First-principles data

Calculations on VMnSi4 (space group C2/m) with r2SCAN yield a lightness in the CIE L*a*b* color space of 73, a CIE a* of -1, a color parameter b* of -2 and a C* value in CIELAB color space of 2. With r2SCAN, we obtain for Sc6Ga2Al (space group Immm) a lightness in the CIE L*a*b* color space of 78, a CIE a* of 1, a color parameter b* of 5 and a C* value in CIELAB color space of 5. Calculations on TaV4B6 (space group Cmmm) with r2SCAN yield a lightness in the CIE L*a*b* color space of 77, a CIE a* of 1, a color parameter b* of 3 and a C* value in CIELAB color space of 3. With r2SCAN, we obtain for Zr6RuIn2 (space group P-62m) a lightness in the CIE L*a*b* color space of 76, a CIE a* of 0.00, a color parameter b* of 0.00 and a C* value in CIELAB color space of 0.00. With r2SCAN, we obtain for V6Mo5Pt (space group Immm) a lightness in the CIE L*a*b* color space of 82, a CIE a* of 2, a color parameter b* of 2 and a C* value in CIELAB color space of 3. Calculations on Mg5IrPt4 (space group P4/mmm) with r2SCAN yield a lightness in the CIE L*a*b* color space of 86, a CIE a* of 0.00, a color parameter b* of 6 and a C* value in CIELAB color space of 6. With r2SCAN, we obtain for BaMgZn (space group P2_1/c) a lightness in the CIE L*a*b* color space of 82, a CIE a* of 4, a color parameter b* of 2 and a C* value in CIELAB color space of 5. Calculations on SrMgPt (space group Pnma) with r2SCAN yield a lightness in the CIE L*a*b* color space of 81, a CIE a* of -4, a color parameter b* of 13 and a C* value in CIELAB color space of 14. Calculations on Sr2AgGe (space group Fm-3m) with r2SCAN yield a lightness in the CIE L*a*b* color space of 75, a CIE a* of 4, a color parameter b* of -7 and a C* value in CIELAB color space of 8. Calculations on W2Mo3 (space group I4/mmm) with r2SCAN yield a lightness in the CIE L*a*b* color space of 80, a CIE a* of 2, a color parameter b* of -1 and a C* value in CIELAB color space of 2. With r2SCAN, we obtain for MgPt2RhO6 (space group Cmmm) a lightness in the CIE L*a*b* color space of 62, a CIE a* of 1, a color parameter b* of -8 and a C* value in CIELAB color space of 8. With r2SCAN, we obtain for SrAg2InSn (space group Imm2) a lightness in the CIE L*a*b* color space of 80, a CIE a* of -7, a color parameter b* of -3 and a C* value in CIELAB color space of 7.